Calculated properties

At the ωB97X-D3(BJ) level, gaseous Si(GeH3)F3⁻ (doublet, anion of: trifluoro(germyl)silane) shows a Hirshfeld partial charge on silicon of 0.20 e, a Hirshfeld charge on the germyl ligand of -0.39 e, a lowest Hirshfeld partial charge on any F atom of -0.29 e, a most positive Hirshfeld charge on a single F atom of -0.26 e, an unpaired spin population on silicon from Hirshfeld analysis of 0.46 and a Hirshfeld spin population on the germyl ligand of 0.43.
According to ωB97X-D3(BJ), gaseous SiCl2Br2 (name: dibromodichlorosilane) has a Hirshfeld partial charge on silicon of 0.30 e, a Hirshfeld partial charge on each chlorine atom of -0.09 e and a Hirshfeld partial charge on each bromine atom of -0.06 e.
At the ωB97X-D3(BJ) level, gaseous Si(vinyl)F3 (name: trifluoro(vinyl)silane) shows a Hirshfeld partial charge on silicon of 0.59 e, a Hirshfeld group charge q(CH=CH₂) of -0.04 e and a Hirshfeld partial charge on each fluorine atom of -0.19 e.
At the ωB97X-D3(BJ) level, gaseous SiMeCl3 (name: trichloro(methyl)silane) shows a Hirshfeld partial charge on silicon of 0.36 e, a net Hirshfeld charge on the Me ligand of -0.04 e and a Hirshfeld partial charge on each chlorine atom of -0.11 e.
At the ωB97X-D3(BJ) level, gaseous SiMe2(vinyl)⁻ (singlet, anion of: dimethyl(vinyl)silicon) shows a Hirshfeld partial charge on silicon of -0.15 e, a net Hirshfeld charge of each methyl (CH3) ligand of -0.25 e and a Hirshfeld group charge q(CH=CH₂) of -0.35 e.
According to ωB97X-D3(BJ), gaseous SiCl2(NH3)⁺ (doublet, cation of: amminedichlorosilicon) has a Hirshfeld partial charge on silicon of 0.45 e, a Hirshfeld partial charge on each chlorine atom of 0.01 e, a Hirshfeld charge of the ammine ligand of 0.53 e, an unpaired spin population on silicon from Hirshfeld analysis of 0.69, a Hirshfeld atomic spin population of each Cl of 0.12 and a Hirshfeld spin population on the NH3 ligand of 0.08.
At the ωB97X-D3(BJ) level, gaseous SiHBr⁺ (doublet, cation of: bromosilylene) shows a Hirshfeld partial charge on silicon of 0.72 e, a Hirshfeld partial charge on hydrogen of 0.05 e, a Hirshfeld partial charge on bromine of 0.23 e, an unpaired spin population on silicon from Hirshfeld analysis of 0.70, an unpaired spin population on hydrogen from Hirshfeld analysis of 0.14 and an unpaired spin population on bromine from Hirshfeld analysis of 0.16.
At the ωB97X-D3(BJ) level, gaseous SiMe3(NH2)⁺ (doublet, cation of: aminotrimethylsilane) shows a Hirshfeld partial charge on silicon of 0.49 e, a lowest net Hirshfeld charge of an individual CH₃ ligand of 0.02 e, a most positive Hirshfeld ligand charge q(CH3) of 0.06 e, a Hirshfeld group charge q(NH2) of the amido ligand of 0.40 e, an unpaired spin population on silicon from Hirshfeld analysis of 0.05 and a lowest Hirshfeld spin population among the CH3 ligands of 0.01.
According to ωB97X-D3(BJ), gaseous SiMe3(dmp)⁺ (doublet, rearranged, cation of: (3-dimethylaminopropyl)trimethylsilane) has a Hirshfeld partial charge on silicon of 0.45 e and an unpaired spin population on silicon from Hirshfeld analysis of 0.00.
At the ωB97X-D3(BJ) level, gaseous SiFClI (name: chlorofluoroiodosilyl radical) shows a Hirshfeld partial charge on silicon of 0.32 e, a Hirshfeld partial charge on fluorine of -0.19 e, a Hirshfeld partial charge on chlorine of -0.10 e, a Hirshfeld partial charge on iodine of -0.03 e, an unpaired spin population on silicon from Hirshfeld analysis of 0.65 and an unpaired spin population on fluorine from Hirshfeld analysis of 0.06.
At the ωB97X-D3(BJ) level, gaseous Si(NEtMe)(OMe)2 (name: (ethylmethylamido)dimethoxosilicon) shows a Hirshfeld partial charge on silicon of 0.36 e, a Hirshfeld partial charge on the ethylmethylamino group of -0.06 e, a q_Hirshfeld per OCH₃ ligand of -0.14 e, an unpaired spin population on silicon from Hirshfeld analysis of 0.69, a NEtMe spin population (Hirshfeld) of 0.14 and a ρ_spin(Hirshfeld) per OMe ligand of 0.1.
At the ωB97X-D3(BJ) level, gaseous Si(NH3)⁺ (doublet, cation of: amminesilicon) shows a Hirshfeld partial charge on silicon of 0.51 e, a Hirshfeld charge of the ammine ligand of 0.49 e, an unpaired spin population on silicon from Hirshfeld analysis of 0.93 and a Hirshfeld spin population on the NH3 ligand of 0.07.
According to ωB97X-D3(BJ), gaseous SiF2BrI⁻ (doublet, anion of: bromodifluoroiodosilane) has a Hirshfeld partial charge on silicon of 0.22 e, a Hirshfeld partial charge on each fluorine atom of -0.24 e, a Hirshfeld partial charge on bromine of -0.34 e, a Hirshfeld partial charge on iodine of -0.39 e, an unpaired spin population on silicon from Hirshfeld analysis of 0.46 and a Hirshfeld atomic spin population of each F of 0.02.
According to ωB97X-D3(BJ), gaseous SiCpCl3 (name: trichloro(cyclopentadienyl)silane) has a Hirshfeld partial charge on silicon of 0.36 e, a q_Hirshfeld(Cp) of -0.04 e, a lowest Hirshfeld partial charge on any Cl atom of -0.11 e and a most positive Hirshfeld charge on a single Cl atom of -0.10 e.
At the ωB97X-D3(BJ) level, gaseous SiCl2(CO)⁺ (doublet, cation of: carbonyldichlorosilicon) shows a Hirshfeld partial charge on silicon of 0.50 e, a Hirshfeld partial charge on each chlorine atom of 0.07 e, a Hirshfeld fragment charge of CO of 0.36 e, an unpaired spin population on silicon from Hirshfeld analysis of 0.64, a Hirshfeld atomic spin population of each Cl of 0.12 and a carbonyl ligand Hirshfeld spin population of 0.11.
At the ωB97X-D3(BJ) level, gaseous Si(OMe)3(O2CH)⁺ (doublet, cation of: (formato)trimethoxysilane) shows a Hirshfeld partial charge on silicon of 0.64 e, a lowest Hirshfeld group charge among the methoxy ligands of -0.02 e, a most positive Hirshfeld partial charge on a single methoxide ligand of 0.17 e, a Hirshfeld charge on the formato ligand of 0.22 e, an unpaired spin population on silicon from Hirshfeld analysis of 0.01 and a minimum spin population on one MeO ligand (Hirshfeld) of 0.00.
At the ωB97X-D3(BJ) level, gaseous SiHClBr2⁻ (doublet, anion of: dibromochlorosilane) shows a Hirshfeld partial charge on silicon of 0.09 e, a Hirshfeld partial charge on hydrogen of -0.10 e, a Hirshfeld partial charge on chlorine of -0.24 e, a Hirshfeld partial charge on each bromine atom of -0.38 e, an unpaired spin population on silicon from Hirshfeld analysis of 0.52 and an unpaired spin population on hydrogen from Hirshfeld analysis of 0.03.
According to ωB97X-D3(BJ), gaseous SiF(OMe)3⁺ (doublet, cation of: fluorotrimethoxysilane) has a Hirshfeld partial charge on silicon of 0.67 e, a Hirshfeld partial charge on fluorine of -0.15 e, a lowest Hirshfeld group charge among the methoxy ligands of 0.01 e, a most positive Hirshfeld partial charge on a single methoxide ligand of 0.43 e, an unpaired spin population on silicon from Hirshfeld analysis of 0.01 and an unpaired spin population on fluorine from Hirshfeld analysis of 0.00.
According to ωB97X-D3(BJ), gaseous SiEt(NMe2) (name: (dimethylamido)(ethyl)silicon) has a Hirshfeld partial charge on silicon of 0.16 e, a Hirshfeld fragment charge of C2H5 of -0.11 e and a Hirshfeld partial charge of the N(CH3)2 ligand of -0.04 e.
According to ωB97X-D3(BJ), gaseous SiHFCl⁻ (singlet, anion of: chlorofluorosilyl radical) has a Hirshfeld partial charge on silicon of -0.15 e, a Hirshfeld partial charge on hydrogen of -0.17 e, a Hirshfeld partial charge on fluorine of -0.30 e and a Hirshfeld partial charge on chlorine of -0.38 e.
At the ωB97X-D3(BJ) level, gaseous SiClI⁺ (doublet, cation of: chloroiodosilylene) shows a Hirshfeld partial charge on silicon of 0.56 e, a Hirshfeld partial charge on chlorine of 0.11 e, a Hirshfeld partial charge on iodine of 0.32 e, an unpaired spin population on silicon from Hirshfeld analysis of 0.60, an unpaired spin population on chlorine from Hirshfeld analysis of 0.13 and an unpaired spin population on iodine from Hirshfeld analysis of 0.26.
At the ωB97X-D3(BJ) level, gaseous Si(NMe2)(OMe)3⁺ (doublet, cation of: (dimethylamino)trimethoxysilane) shows a Hirshfeld partial charge on silicon of 0.60 e, a Hirshfeld partial charge of the N(CH3)2 ligand of 0.55 e, a q_Hirshfeld per OCH₃ ligand of -0.05 e, an unpaired spin population on silicon from Hirshfeld analysis of 0.03, a dimethylamido ligand spin population from Hirshfeld analysis of 0.93 and a ρ_spin(Hirshfeld) per OMe ligand of 0.02.
According to ωB97X-D3(BJ), gaseous SiH3(CH2tBu) (name: (neopentyl)silane) has a Hirshfeld partial charge on silicon of 0.29 e, a Hirshfeld charge q per single-atom H ligand on the central Si of -0.08 e and a Hirshfeld charge on the neopentyl ligand of -0.05 e.
According to ωB97X-D3(BJ), gaseous Si(NsBu2)⁺ (singlet, cation of: (di-sec-butylamido)silicon) has a Hirshfeld partial charge on silicon of 0.54 e and a Hirshfeld charge on the di-sec-butylamido ligand of 0.46 e.
At the ωB97X-D3(BJ) level, gaseous SiMeI3⁺ (doublet, rearranged, cation of: triiodo(methyl)silane) shows a Hirshfeld partial charge on silicon of 0.29 e, a lowest Hirshfeld partial charge on any I atom of 0.12 e, a most positive Hirshfeld charge on a single I atom of 0.27 e, an unpaired spin population on silicon from Hirshfeld analysis of 0.01, a lowest Hirshfeld atomic spin density among the I atoms of 0.00 and a most positive spin population of an individual iodine atom from Hirshfeld analysis of 0.50.
At the ωB97X-D3(BJ) level, gaseous SiHCl2I⁻ (doublet, anion of: dichloroiodosilane) shows a Hirshfeld partial charge on silicon of 0.10 e, a Hirshfeld partial charge on hydrogen of -0.10 e, a lowest Hirshfeld partial charge on any Cl atom of -0.32 e, a most positive Hirshfeld charge on a single Cl atom of -0.24 e, a Hirshfeld partial charge on iodine of -0.43 e and an unpaired spin population on silicon from Hirshfeld analysis of 0.50.
According to ωB97X-D3(BJ), gaseous Si(CH2tBu)F3⁺ (doublet, in loosely held pieces, cation of: trifluoro(neopentyl)silane) has a Hirshfeld partial charge on silicon of 0.59 e, a lowest Hirshfeld partial charge on any F atom of -0.19 e, a most positive Hirshfeld charge on a single F atom of -0.18 e, an unpaired spin population on silicon from Hirshfeld analysis of 0.14 and a Hirshfeld atomic spin population of each F of 0.01.
At the ωB97X-D3(BJ) level, gaseous SiH3(NsBu2)⁺ (doublet, cation of: (di-sec-butylamino)silane (DSBAS)) shows a Hirshfeld partial charge on silicon of 0.43 e, a Hirshfeld charge q per single-atom H ligand on the central Si of -0.04 e, a Hirshfeld charge on the di-sec-butylamido ligand of 0.68 e, an unpaired spin population on silicon from Hirshfeld analysis of 0.04, an unpaired spin population on each terminal H of the central Si from Hirshfeld analysis of 0 and a Hirshfeld spin population on the di-sec-butylamido ligand of 0.92.
At the ωB97X-D3(BJ) level, gaseous SiCl(OH) (name: chloro(hydroxo)silicon) shows a Hirshfeld partial charge on silicon of 0.31 e, a Hirshfeld partial charge on chlorine of -0.18 e and a Hirshfeld charge on the OH ligand of -0.13 e.
At the ωB97X-D3(BJ) level, gaseous SiF3(NCO)⁺ (doublet, cation of: trifluoro(isocyanato)silane) shows a Hirshfeld partial charge on silicon of 0.81 e, a Hirshfeld partial charge on each fluorine atom of -0.12 e, a Hirshfeld charge on the isocyanato ligand of 0.53 e, an unpaired spin population on silicon from Hirshfeld analysis of 0.03, a Hirshfeld atomic spin population of each F of 0.00 and a Hirshfeld spin population on the isocyanato ligand of 0.95.
At the ωB97X-D3(BJ) level, gaseous Si(OH)2(OEt)2⁺ (doublet, cation of: diethoxydihydroxysilane) shows a Hirshfeld partial charge on silicon of 0.64 e, a Hirshfeld (stockholder) charge on each hydroxo group of -0.07 e, a least positive Hirshfeld charge on one ethoxo ligand of 0.01 e, a most positive Hirshfeld charge on one ethoxo ligand of 0.48 e, an unpaired spin population on silicon from Hirshfeld analysis of 0.02 and a Hirshfeld spin population per hydroxo ligand of 0.00.
According to ωB97X-D3(BJ), gaseous SiF2(NHMe) (name: difluoro(methylamido)silicon) has a Hirshfeld partial charge on silicon of 0.44 e, a Hirshfeld partial charge on each fluorine atom of -0.20 e, a Hirshfeld charge on the methylamido ligand of -0.04 e, an unpaired spin population on silicon from Hirshfeld analysis of 0.72, a Hirshfeld atomic spin population of each F of 0.07 and a Hirshfeld spin population on the methylamido ligand of 0.15.